First-principles data

Calculations on neutral interstitial Si (Si_i) in ordered Ge1.5Si1.5N4 (#146) (vs. pure elements, 28 atoms/cell) with DFT (PBEsol) (remark: doubtful) yield a formation enthalpy of 6.36 eV.
Calculations on Al3CuNi (#156) with PET-OMat-S (machine-learned potential) yield a ΔEf of -0.43 eV per atom.
With DFT (PBE), we obtain for a ζ-diiron nitride(001) slab (slab thickness = 9.5 Å) a magnetization M of 1.15 μB/atom.
Calculations on the (11-20) surface of Ga2AlN3 (P3m1) (9.5 Å film) with DFT (PBEsol) yield a surface energy σ of 2.09 J m⁻².
With rev-vdW-DF2, we obtain for an atomically thin sheet of CdCl2-type nickel diiodide (1L) (remark: not the ground state) an E_vac − E_VBM of 5.28 eV.
With DFT (PBEsol), we obtain for a (010) film of ScInN2 (about 8 Å thick ({110} on the underlying cubic axes)) (remark: doubtful) a work function φ of 4.24 eV.
Calculations on a neutral Al vacancy (VAl) in AlIn2As3 (#119) (vs. pure elements, 30 atoms/cell) with DFT (PBEsol) yield a formation enthalpy of 3.71 eV.
With DFT (PBE), we obtain for substitutional Y on the Zr site (YZr) in ordered Hf0.25Ti0.25Zr0.5O2 (#42) (substituted fraction x = 1/4) a cell parameter a of 7.328 angstrom, a b of 7.157 angstrom, a unit-cell parameter c of 10.50 angstrom, an average of the 4 shortest interatomic distances from the doping site of 2.255 angstrom and a change in average atomic volume of 2.227 %.
Calculations on the (11-20) surface of InAlN2 (R3m) (9.9 Å film) with LAK yield an electron affinity χ of 4.01 eV.
With SevenNet-l3i5 (machine-learned potential), we obtain for a neutral As vacancy (site 2 of 2) in Cu6Hg3As4S12 (R3) (25-atom cell, from the pure elements) a formation enthalpy of 1.41 eV.
Calculations on an atomically thin sheet of 3R-MoSSe (#160) (1L) with DFT-LDA yield a cleavage energy of 0.34 J m⁻².
With DFT (PBEsol), we obtain for the (10-10) surface of α-NaS (P-62m) (11.0 Å film) an electron affinity χ of 3.55 eV.
With GW (G₀W₀@LDA), we obtain for CsGeBr2Cl (#8) a calculated band gap of 2.59 eV.
Calculations on Hf3ZrAl12 (Amm2) with MACE-MPA-0 (machine-learned potential) yield a volume of 17.0 A^3/atom.
With DFT-LDA, we obtain for an atomically thin sheet of ordered In0.5Ga0.5S (#160) (2 layers thick) a calculated band gap of 1.26 eV.
Calculations on substitutional B on the Si site (BSi) (site 4 of 5) in SnSi5Ge6 (#6) (substituted fraction x = 1/10) with MACE-MPA-0 (machine-learned potential) yield a substitution energy of 1.27 eV.
With DFT (PBEsol), we obtain for a trigonal dititanium carbide(11-20) slab (#166) (slab thickness = 6.2 Å) (remark: doubtful: it includes the strain energy of another functional's geometry) a surface energy σ of 3.30 J m⁻².
Calculations on ordered HfSn0.5Si0.5O4 (#2) with DFT (PBEsol) yield a ΔE_mix vs. P21/c HfSiO4 and P21/c HfSnO4 of 23.64 meV/atom and a directional harmonic mean hole mass ⟨1/mh*⟩⁻¹ of 1.993 m_e.
Calculations on a (110) film of HfRu (about 11 Å thick, with Ga for the outermost Hf) with revPBE yield a density of states within about 0.2 eV of the Fermi energy of 0.349 states/eV per atom.
With DFT (PBE), we obtain for a NbTaO5(100) slab (#31) (slab thickness = 3.9 Å) an E_vac − E_VBM of 6.78 eV.
Calculations on CoNaRb2F6 (#225) with SevenNet-l3i5 (machine-learned potential) yield a volume of 15.2 A^3/atom.
With PET-MAD-S 1.6 (machine-learned potential), we obtain for AgMg (#166) a ΔEf of -0.08 eV per atom. As measured, AgMg (Pm-3m) has a formation enthalpy of -37 kJ/mol, or -0.19 eV/atom.
With optB88-vdW, we obtain for substitutional Ga on the Si site (GaSi) (site 3 of 3) in ordered Sn0.125Si0.375Ge0.5 (#5) (substituted fraction x = 1/12) (remark: doubtful: it includes the strain energy of another functional's geometry) a substitution energy of -0.10 eV.
Calculations on ordered AlAs0.25P0.75 (#215) with r2SCAN meta-GGA yield a bulk modulus B0 of 87 GPa.